Calculated properties

Compound & System & Functional & Remark & Result \\
\hline
glassy Y$_{40}$O$_{60}$ & yttrium monovacancy (V$_{Y}$), ⟨…⟩ over sites & HSE & this method failed its lab check; a learned potential made the glass & effective correlation energy U (charge -2) -0.45 eV \\
glassy La$_{20}$Al$_{20}$O$_{60}$ & gallium atom occupying a lanthanum site (Ga$_{La}$), ⟨…⟩ over sites & HSE & this method failed its lab check; a learned potential made the glass & transition level above valence band (0/-1) 4.24 eV; transition level below conduction band (0/-1) 1.02 eV; transition level above valence band (-1/-2) 3.54 eV; transition level below conduction band (-1/-2) 1.73 eV; transition level above valence band (0/-2) 3.89 eV; transition level below conduction band (0/-2) 1.37 eV \\
amorphous Al54Si46 oxynitride with 49% N & - & r2SCAN+rVV10 & a learned potential made the glass & density 2.94 g/cm³ \\
amorphous Ta55Al18Nb16Hf11 oxide & - & r2SCAN+rVV10 & a learned potential made the glass & harmonic heat capacity (500 K) 0.406 J/(g K); harmonic heat capacity (600 K) 0.422 J/(g K) \\
glassy Hf$_{16.67}$Si$_{16.67}$O$_{66.67}$ & platinum at an interstitial site (Pt$_{i}$) & HSE & this method failed its lab check; a learned potential made the glass & standard deviation over sites of the transition level above valence band (+3/+2) 0.32 eV; standard deviation over sites of the transition level above valence band (+2/+1) 0.60 eV; standard deviation over sites of the transition level above valence band (+1/0) 0.29 eV; standard deviation over sites of the transition level above valence band (0/-1) 0.40 eV; standard deviation over sites of the transition level above valence band (+2/0) 0.22 eV \\
amorphous Ti57Ta23Pb12Si8 oxide & - & r2SCAN+rVV10 & a learned potential made the glass; this method failed its lab check; its conductivities tend to be low & Allen-Feldman thermal conductivity (600 K) 1.02 W/(m K) \\
melt-quenched amorphous W$_{58}$Ir$_{37}$Fe$_{5}$ & - & r²SCAN & a learned potential made the glass; some cells are partly ordered & density 19.3 g/cm³ \\
glassy 25.8Al$_{2}$O$_{3}$·34MgO·22.6HfO$_{2}$·17.6SiO$_{2}$ & - & r2SCAN+rVV10 & a learned potential made the glass; this method failed its lab check; its conductivities tend to be low & Allen-Feldman thermal conductivity (100 K) 0.426 W/(m K); Allen-Feldman thermal conductivity (150 K) 0.646 W/(m K); Allen-Feldman thermal conductivity (200 K) 0.809 W/(m K); Allen-Feldman thermal conductivity (250 K) 0.927 W/(m K); Allen-Feldman thermal conductivity (400 K) 1.12 W/(m K); Allen-Feldman thermal conductivity (500 K) 1.18 W/(m K) \\
glassy 37Al$_{2}$O$_{3}$·42.5HfO$_{2}$·15.7Y$_{2}$O$_{3}$·4.7Sc$_{2}$O$_{3}$ & - & r2SCAN with HSE06's shift & a learned potential made the glass & calculated Tauc gap 5.728 eV; refractive index at 633 nm 1.890 \\
glassy Zr$_{0.63}$Si$_{0.22}$Hf$_{0.15}$O$_{1.687}$N$_{0.209}$ & - & r²SCAN & a learned potential made the glass & static dielectric constant 18.694 \\
melt-quenched amorphous Ni$_{50}$Ti$_{50}$ & - & r²SCAN & a learned potential made the glass; this method failed its lab check & total thermal conductivity (600 K) 8.08 W/(m K) \\
glassy 74.2ZnO·17Ga$_{2}$O$_{3}$·8.8In$_{2}$O$_{3}$ & - & r2SCAN with HSE06's shift & a learned potential made the glass & refractive index at 633 nm 2.027 \\
glassy Ga$_{14}$Ge$_{23}$S$_{63}$ & - & a learned potential & - & density 2.993 g/cm³; number density 38.620 atoms/nm³; mean coordination 2.832 \\
glassy 21.2In$_{2}$O$_{3}$·35.2MgO·27.9SnO$_{2}$·15.8HfO$_{2}$ & - & r2SCAN+rVV10 & a learned potential made the glass & mean Born charge (Hf) 4.73 e; mean Born charge (In) 3.26 e; mean Born charge (Mg) 2.10 e; mean Born charge (O) -2.13 e; mean Born charge (Sn) 3.93 e \\
amorphous As22Si19S59 & - & HSE & a learned potential made the glass & calculated gap without tail states 3.219 eV \\
amorphous Si79Al12Zr9 oxynitride with 66% N & - & r2SCAN+rVV10 & a learned potential made the glass & electronic dielectric constant 3.81; static dielectric constant 8.91 \\